alpha-Al2O3 (space group R-3c), Mg on Al's site next to interstitial H, charge +1, spin 1/2, about C1 symmetry, nucleus: Al with 6 O at 1.85 to 1.95 Å, 1.92 Å from the atom with the most spin by PBEsol on HSE06 geometries (remark: this charge is never the stable one) -> quadrupole coupling eQVzz/h of ²⁷Al 2.75 MHz, net spin on the atom (in its Voronoi cell) -0.003 electrons
w-AlN, P-for-N substitution (P$_\text{N}$), charge +1, spin 1/2, about C3v symmetry, nucleus: Al with 3 N at 1.85 Å and 1 P at 2.42 Å, 2.42 Å from the atom with the most spin by HSE06 -> quadrupole coupling eQVzz/h of ²⁷Al 20.1 MHz, field-gradient asymmetry η 0.00, net spin on the atom (in its Voronoi cell) 0.075 electrons, net s spin on the atom (in its PAW sphere) -0.003 electrons, net p spin on the atom (in its PAW sphere) 0.016 electrons, net d spin on the atom (in its PAW sphere) 0.017 electrons